{"compound": "Sc3ZrIr4", "space_group": "R-3m, rhombohedral", "method": "r2SCAN", "intensity reflection coefficient at 450 nm [%]": 34, "intensity reflection coefficient at 550 nm [%]": 44, "intensity reflection coefficient at 633 nm [%]": 57, "intensity reflection coefficient at 650 nm [%]": 59}
{"compound": "Zr4C2BiAs", "space_group": "P-6m2, hexagonal", "method": "r2SCAN", "bare plasma frequency ω_pl [eV]": 3.74, "Fermi velocity v_F (rms) [×10⁵ m/s]": 4.49, "product of resistivity and mean free path [×10⁻¹⁶ Ω m²]": 16.9, "smallest intraband plasma frequency [eV]": 1.66, "ω_p,max [eV]": 4.43, "electrical resistivity times electron mean free path (ρ·λ) for transport along the best axis [×10⁻¹⁶ Ω m²]": 12.2}
{"compound": "Ni8Ir2Ge", "space_group": "C2/m", "method": "r2SCAN", "main component V_zz of the EFG tensor at Ge [×10²¹ V/m²]": 1.46, "η_Q(Ge)": 0.24, "modulus of the germanium nuclear quadrupole coupling e²Qq/h [MHz]": 6.92, "position of the highest-frequency peak in the germanium NQR spectrum [MHz]": 1.15}
{"compound": "La5Rh3Al2", "space_group": "I2_13, cubic", "method": "r2SCAN", "μ_0M_s [T]": 0.061, "spin polarization P at the Fermi energy [%]": 14}
{"compound": "LiIn3F6", "space_group": "Fm-3m, cubic", "method": "r2SCAN", "main component V_zz of the EFG tensor at Li [×10²¹ V/m²]": 0.00, "main component V_zz of the EFG tensor at F [×10²¹ V/m²]": 7.16, "η_Q(F)": 0.00}
{"compound": "Ti2Ta3B6", "space_group": "Cmmm", "method": "r2SCAN", "shear elastic modulus [GPa]": 233, "tensile modulus [GPa]": 545, "Poisson's ratio σ": 0.17, "mass per unit volume [g/cm^3]": 10.3, "bulk modulus of elasticity [GPa]": 276, "Ranganathan–Ostoja-Starzewski anisotropy index": 0.09}
{"compound": "YTi2Zn9", "space_group": "R-3m, rhombohedral", "method": "r2SCAN", "smallest zinc–zinc separation d_min [Å]": 2.50, "nearest-neighbour bond length d(Ti–Zn) [Å]": 2.86, "nearest-neighbour bond length d(Y–Zn) [Å]": 2.96}
{"compound": "LaNiAuGe2", "space_group": "I-4m2, tetragonal", "method": "r2SCAN", "average imaginary part of the interband relative permittivity (800–2500 nm)": 19}
{"compound": "C21H15BrOS", "space_group": "P-1, triclinic", "method": "r2SCAN+rVV10", "S 3p PDOS per atom integrated over occupied states": 4.0, "normalized first moment of the occupied S 3p projected density of states about the VBM [eV]": -2.69, "Br 4p PDOS per atom integrated over occupied states": 5.0, "normalized first moment of the occupied Br 4p projected density of states about the VBM [eV]": -2.84}
{"compound": "RbPaTe2Cl", "space_group": "P2_1/m, monoclinic", "method": "HSE06", "calculated minimum direct band gap [eV]": 2.33}
{"compound": "MgAg5", "space_group": "C2/m, monoclinic", "method": "r2SCAN", "average partial charge on magnesium by Bader partitioning [e]": 1.56, "average partial charge on silver by Bader partitioning [e]": -0.31}
{"compound": "Sr2CaIr", "space_group": "Pnma, orthorhombic", "method": "r2SCAN", "CIELAB lightness L*": 75, "CIE a*": 0.00, "b* coordinate in CIELAB colour space": 2, "chroma in the CIE L*a*b* colour space": 2}
{"compound": "WAlB4", "space_group": "Immm", "method": "r2SCAN", "avg. Bader vol. (W) [Å^3]": 12.9, "avg. Bader vol. (Al) [Å^3]": 4.0, "avg. Bader vol. (B) [Å^3]": 8.6}
{"compound": "Ca3Y5Se8", "space_group": "R-3m, rhombohedral", "method": "r2SCAN", "volume-specific absorption cross-section σ_abs/V of a small sphere in H₂O (400–700 nm) [μm²/μm³]": 23, "volume-specific absorption cross-section σ_abs/V of a small sphere in H₂O (700–1350 nm) [μm²/μm³]": 27}
{"compound": "MnAg4Au3", "space_group": "C2/m", "method": "r2SCAN", "density of states at the Fermi energy including spin-orbit interaction [per eV per atom]": 0.35}
{"compound": "Ca3Rh2Sb3", "space_group": "Cmcm, orthorhombic", "method": "r2SCAN", "interband contribution to ε_2 at 3 eV": 9.6, "interband contribution to ε_2 at 5 eV": 7.2}